First-principles data

Crystal  Symmetry  System  Method  Remark  Result
tetragonal MgHgGe2P4  I-4, No. 82  +2.4% uniaxial strain along [001]  HSE  -  atomic volume 22.3 Å³/atom
trigonal NbPt4S4Se6  P3m1, No. 156  -  DFT-LDA  doubtful: it includes the strain energy of another functional's geometry  formation energy from the elements -0.55 eV/atom
CO2  Fm-3m  -  rVV10  -  DOS within ~0.4 eV of E_F 0.800 states/eV per atom; total energy with respect to the Pbcn structure 3536 meV atom⁻¹
orthorhombic NbAg2  Immm, No. 71  -  HISS  -  lowest zone-center optical phonon frequency (negative if imaginary) 84.82 cm^-1
monoclinic Hf2Fe7  C2/m, No. 12  -  N12  -  calculated energy band gap 0.00 eV
cubic PtAg3  Pm-3m, No. 221  -  EAM (force field)  -  atomic volume 15.9 Å³/atom
monoclinic Mg2Cd3ZnS6  P2/m, No. 10  -2% uniaxial strain along [001]  r²SCAN  -  elastic strain energy 2.572 meV atom⁻¹; applied uniaxial stress (σ > 0 for tension) -1.947 GPa
orthorhombic Ti3Sn  Pmmn, No. 59  +1% uniaxial strain along [001]  vdW-DF2  -  DOS within ~0.2 eV of E_F 1.162 states/eV per atom